Calculated properties

We ran RPBE ΔSCF on r²SCAN+rVV10 geometries on a surface Ni atom (bonded to 5 Si, and to I of the adsorbate; level with the adsorbate-free surface's top heavy atom) beside intact adsorbed SiI4 on bare NiSi(010), in the setting Pnma, whose b is the shortest axis (coverage 0.89 per nm²) (remark: its lab check passed, but had no case like this; the thin slab distorts; the surface is metastable, as it has a lower form; partly dissociated, with a bond stretched by over 18%; at best metastable, as a reacted form is lower) and found that its core-level Ni 2p3/2 binding-energy shift (relative to the substrate's own line) is -0.91 eV.
When a surface Ni atom (bonded to H and 9 Ni, and to C of the adsorbate; level with the adsorbate-free surface's top heavy atom; one of 2 alike) beside the adsorbed product of the step ZnEt2 → ZnEt* + Et* on Ni(111) (clean surface) (surface concentration Γ = 1.20 nm⁻²) is calculated with RPBE ΔSCF on r²SCAN+rVV10 geometries (remark: its lab check passed, but had no case like this; the product may have lower forms; about the mean of a spin-split line), the core-level Ni 2p3/2 binding-energy shift (relative to the substrate's own line) is -0.16 eV.
When a Ni atom (in a molecule with no bond to the surface; bonded to 4 O) of intact adsorbed Ni(acac)2 on α-cristobalite SiO2(101) with 4.9 single silanols per nm² (coverage 0.61 per nm²) is calculated with HSE06 ΔSCF on r²SCAN+rVV10 geometries (remark: not checked against measurements; less sure for a transition metal in a compound), the core-level Ni 2p3/2 binding-energy shift (relative to Ni bonded to 4 O in gaseous Ni(acac)2) is 0.80 eV.